{"compound": "NiSn", "space_group": "P6/mmm", "system": "(10-11) surface, 5.2 Å film", "method": "r²SCAN", "electronic DOS in a window of about ±0.2 eV centered on the Fermi energy [states/eV per atom]": 0.537}
{"compound": "zinc-blende ZnS", "space_group": "F-43m", "system": "Co substituting for Zn, 12.5% Co", "method": "HSE06", "calculated maximum gap around the Fermi energy [eV]": 3.159, "calculated E_gap (HOMO-LUMO) [eV]": 3.159, "M_tot per cell [Bohr magnetons]": 3, "largest atomic spin magnetic moment [Bohr magnetons]": 2.597, "expt.": "undoped ZnS (sphalerite, F-43m): band gap = 3.6 eV (at Γ)"}
{"compound": "ZrCuSn(11-20)", "space_group": "#187", "system": "8.8 Å film", "method": "SCAN+rVV10", "vacuum work function [eV]": 4.34}
{"compound": "Sr2Y2Au2SeS5", "space_group": "#6", "method": "PBEsol", "enthalpy of formation [eV per atom]": -1.57}